Simulation summary

Crystal; Space group; Case; Functional; Remark; Result
Fe4ZrHf2Ge4; C2/m; neutral Hf on the Ge site (Hf_Ge) (6-fold site), 33-atom cell, chemical potentials of the pure elements; r2SCAN; doubtful: the cells may differ in a second way, such as a distortion that only some of them made, so their differences needn't come from the stated change; formation energy 2.21 eV
WTaO4; Cm; neutral W on the Ta site (W_Ta), periodic cell with 36 atoms; rVV10; -; average DOS within approximately ±0.4 eV of the Fermi level 0.300 states/eV per atom
Ni3Si4; C2/m; (001) face, 9.0-Å-thick slab; HISS; doubtful: it includes the strain energy of another functional's geometry; γ_surf 1.55 J/m2
LiNd2O3H; Immm; -; r2SCAN; -; average volume per atom 11.5 Å3/atom
AgLaCaTe3; P21/m; (010) face, 10.8-Å-thick slab; TASK; -; calculated smallest direct gap 1.616 eV
BiGaO3; P21/c; (001) surface, 7.5 Å film; r2SCAN; -; γ_surf 0.45 J/m2
AuMoTi2; Fm-3m; neutral missing Au atom (v_Au), periodic cell with 32 atoms; r²SCAN-L; -; average DOS within approximately ±0.4 eV of the Fermi level 0.818 states/eV per atom
SrSbO3; R3; -; r2SCAN; -; "directional harmonic mean hole mass ⟨1/m_h*⟩⁻¹ 4.835 m_e; maximum phonon frequency at Γ (simulation cell) 688.2 1/cm"
Al4Ca5; C2/m; Si at the Al position (Si_Al) (next to 1 Al), 1 out of 16; PET-MAD-S 1.6 (machine-learned potential); -; energy of substitution -0.89 eV
MnFe2Pt8; C2/m; (001) surface, 11.8 Å film; r2SCAN; -; γ_surf 1.92 J/m2
A15 PdV3; -; Zn at the vanadium position (Zn_V), 1 out of 24; SevenNet-0 (machine-learned potential); -; energy of substitution -0.23 eV
PdBr3; C2/m; sheet, 2 layers; optB88-vdW; doubtful: the cells may differ in a second way, such as a distortion that only some of them made, so their differences needn't come from the stated change; average DOS within approximately ±0.2 eV of the Fermi level 1.065 states/eV per atom